Computed values

titanium(III) nitride in #225, (100) cleavage with Cr replacing Ti atoms at the fracture plane, 2.79 Cr/nm² (1 per 4 in-plane primitive cells), charge-neutral cell, cleaved between planes 2.12 Å apart, Ti and N in the outermost layer of both faces by RPBE on rescaled r2SCAN geometries (remark: not checked against measurements) -> change in unrelaxed cleavage energy per Cr atom with respect to the pristine crystal -0.39 eV, rigid-block cohesive strength estimated at the separation of maximum traction in r2SCAN 26.5 GPa, relative shift of the maximum traction from the pure-crystal value, estimated at the opening of maximum traction in r2SCAN -1.7 %